Calculated properties

Within r2SCAN+D3(BJ), In4AlGaP4As2 (Cm) (remark: doubtful: it includes the strain energy of another functional's geometry) is found to have a mixing energy relative to In$_{2}$GaP$_{2}$As and In$_{2}$AlP$_{2}$As in the Cm structure of -2.863 meV/atom.